First-principles data

Within SevenNet-l3i5+D3(BJ) (machine-learned potential), LuScNi2Sb2 in R3m is found to have a second-order elastic constant C44 of 46.05 GPa, a Voigt-Reuss-Hill Poisson ratio ν_VRH of 0.347, a polycrystalline longitudinal elastic wave velocity vl of 4.578 km s⁻¹, a S-wave velocity of the polycrystalline material of 2.215 km s⁻¹ and a Debye characteristic temperature from elastic data of 277.3 K.
Within r2SCAN+rVV10, Ba4HgCdSn2 in R-3m (remark: doubtful) is found to have a second-order elastic constant C44 of 11.98 GPa, a Voigt-Reuss-Hill Poisson ratio ν_VRH of 0.291, a polycrystalline longitudinal elastic wave velocity vl of 2.753 km s⁻¹, a S-wave velocity of the polycrystalline material of 1.494 km s⁻¹ and a Debye characteristic temperature from elastic data of 149.1 K.
HfZrN2 in P-6m2 was studied in MACE-MPA-0 (machine-learned potential), where its second-order elastic constant C44 equals 126.8 GPa and its Voigt-Reuss-Hill Poisson ratio ν_VRH equals 0.248.
Within PET-OMat-S (machine-learned potential), RhCuAl2 in P4/mmm is found to have a second-order elastic constant C44 of 97.99 GPa and a Voigt-Reuss-Hill Poisson ratio ν_VRH of 0.336.
In2Ga4N3As3 in P3m1 was studied in MACE-MPA-0 (machine-learned potential), where its second-order elastic constant C44 equals 27.82 GPa, its Voigt-Reuss-Hill Poisson ratio ν_VRH equals 0.341 and its estimated Vickers hardness (empirical correlation) equals 4.268 GPa.
HfTi2N3 in P-3m1 was studied in PET-MAD-S 1.6 (machine-learned potential), where its second-order elastic constant C44 equals 185.9 GPa and its Voigt-Reuss-Hill Poisson ratio ν_VRH equals 0.250.
Cd3Pr in Fm-3m was studied in GGA-PBE (remark: not the ground state), where its second-order elastic constant C44 equals 24.53 GPa, its maximum local spin moment equals 2.118 μB, its Voigt-Reuss-Hill Poisson ratio ν_VRH equals 0.352, its polycrystalline longitudinal elastic wave velocity vl equals 2.892 km s⁻¹, its S-wave velocity of the polycrystalline material equals 1.382 km s⁻¹ and its Debye characteristic temperature from elastic data equals 158.4 K.
Experiment gives Zn (P63/mmc) a C44 of 38.8 GPa (hexagonal, single crystal, 298 K), a Poisson's ratio of 0.25 (hcp), a longitudinal speed of sound of 4.21 km/s (298 K), a transverse speed of sound of 2421 m/s (293 K, rolled) and a Debye temperature of 327 K (hcp, approximate). Within PET-OMAD-S (machine-learned potential), hcp Zn in P63/mmc is found to have a second-order elastic constant C44 of 23.05 GPa, a Voigt-Reuss-Hill Poisson ratio ν_VRH of 0.346, a polycrystalline longitudinal elastic wave velocity vl of 3.906 km s⁻¹, a S-wave velocity of the polycrystalline material of 1.896 km s⁻¹ and a Debye characteristic temperature from elastic data of 262.2 K.
Within EAM (force field), NiAgCu2 in I-4m2 is found to have a second-order elastic constant C44 of 39.95 GPa and a Voigt-Reuss-Hill Poisson ratio ν_VRH of 0.415.
ordered Mg0.4Zn0.6O in R3m was studied in MACE-MPA-0 (machine-learned potential), where its second-order elastic constant C44 equals 38.00 GPa and its Voigt-Reuss-Hill Poisson ratio ν_VRH equals 0.339.
Within GGA-PBE, PbAs2O6 in P-31m is found to have a second-order elastic constant C44 of 40.14 GPa, a Voigt-Reuss-Hill Poisson ratio ν_VRH of 0.291, a polycrystalline longitudinal elastic wave velocity vl of 5.416 km s⁻¹, a S-wave velocity of the polycrystalline material of 2.939 km s⁻¹ and a Debye characteristic temperature from elastic data of 412.6 K.
Within PET-OMat-S (machine-learned potential), InGa2Al2Sb5 in R3m is found to have a second-order elastic constant C44 of 22.26 GPa, a Voigt-Reuss-Hill Poisson ratio ν_VRH of 0.255 and an estimated Vickers hardness (empirical correlation) of 3.759 GPa.
ZnSiN2 in R3m was studied in MACE-MPA-0 (machine-learned potential), where its second-order elastic constant C44 equals 68.48 GPa.
Within SevenNet-0+D3(BJ) (machine-learned potential), Rb2NiO2 in I4/mmm is found to have a second-order elastic constant C44 of 6.68 GPa, a Voigt-Reuss-Hill Poisson ratio ν_VRH of 0.306, a polycrystalline longitudinal elastic wave velocity vl of 3.238 km s⁻¹, a S-wave velocity of the polycrystalline material of 1.711 km s⁻¹ and a Debye characteristic temperature from elastic data of 201.7 K.
Hf2Zr2C3N in R-3m was studied in PET-MAD-S 1.6 (machine-learned potential), where its second-order elastic constant C44 equals 166.8 GPa, its Voigt-Reuss-Hill Poisson ratio ν_VRH equals 0.213, its polycrystalline longitudinal elastic wave velocity vl equals 6.644 km s⁻¹, its S-wave velocity of the polycrystalline material equals 4.011 km s⁻¹ and its Debye characteristic temperature from elastic data equals 566.8 K.
Within PET-OMAD-S (machine-learned potential), WGeSi in I4mm is found to have a second-order elastic constant C44 of 151.7 GPa.
Within MACE-MPA-0 (machine-learned potential), NaLiTaNbO6 in R3 is found to have a second-order elastic constant C44 of 20.21 GPa, a Γ-point frequency of the computational cell's topmost phonon branch of 769.6 cm-1, an alloy formation enthalpy from the R3 parent compounds NaLiNb2O6 and NaLiTa2O6 of -2.264 meV/atom, a Voigt-Reuss-Hill Poisson ratio ν_VRH of 0.291, a polycrystalline longitudinal elastic wave velocity vl of 4.812 km s⁻¹ and a S-wave velocity of the polycrystalline material of 2.612 km s⁻¹.
Y2LuScO6 in R3 was studied in SevenNet-l3i5 (machine-learned potential), where its second-order elastic constant C44 equals 54.62 GPa, its Voigt-Reuss-Hill Poisson ratio ν_VRH equals 0.267, its polycrystalline longitudinal elastic wave velocity vl equals 6.145 km s⁻¹, its S-wave velocity of the polycrystalline material equals 3.466 km s⁻¹ and its Debye characteristic temperature from elastic data equals 466.6 K.
Within MACE-MPA-0 (machine-learned potential), RuIrCo in P3m1 is found to have a second-order elastic constant C44 of 141.5 GPa, a Voigt-Reuss-Hill Poisson ratio ν_VRH of 0.255, a polycrystalline longitudinal elastic wave velocity vl of 5.895 km s⁻¹, a S-wave velocity of the polycrystalline material of 3.379 km s⁻¹ and a Debye characteristic temperature from elastic data of 472.0 K.
FeCu3 in P4/mmm was studied in SevenNet-l3i5 (machine-learned potential), where its second-order elastic constant C44 equals 72.03 GPa, its Voigt-Reuss-Hill Poisson ratio ν_VRH equals 0.384, its polycrystalline longitudinal elastic wave velocity vl equals 5.385 km s⁻¹, its S-wave velocity of the polycrystalline material equals 2.340 km s⁻¹ and its Debye characteristic temperature from elastic data equals 344.1 K.
Within GGA-PBEsol, PbSb2O6 in P-31m is found to have a second-order elastic constant C44 of 41.79 GPa, a Voigt-Reuss-Hill Poisson ratio ν_VRH of 0.316, a polycrystalline longitudinal elastic wave velocity vl of 4.910 km s⁻¹, a S-wave velocity of the polycrystalline material of 2.546 km s⁻¹ and a Debye characteristic temperature from elastic data of 344.3 K.
Within GGA-PBE, Sr2AgAuBi2 in P-6m2 (remark: doubtful) is found to have a second-order elastic constant C44 of 14.97 GPa, a Voigt-Reuss-Hill Poisson ratio ν_VRH of 0.365, a polycrystalline longitudinal elastic wave velocity vl of 2.546 km s⁻¹, a S-wave velocity of the polycrystalline material of 1.175 km s⁻¹ and a Debye characteristic temperature from elastic data of 125.7 K.
Experiment gives TlGaTe2 (I4/mcm) a Debye temperature of 155 K (TlSe type). Within r²SCAN, TlGaTe2 in I4/mcm is found to have a second-order elastic constant C44 of 15.37 GPa, a Voigt-Reuss-Hill Poisson ratio ν_VRH of 0.257, a polycrystalline longitudinal elastic wave velocity vl of 2.541 km s⁻¹, a S-wave velocity of the polycrystalline material of 1.452 km s⁻¹ and a Debye characteristic temperature from elastic data of 151.7 K.
Hf3Zr2N5 in R-3m was studied in MACE-MPA-0 (machine-learned potential), where its second-order elastic constant C44 equals 147.8 GPa and its Voigt-Reuss-Hill Poisson ratio ν_VRH equals 0.294.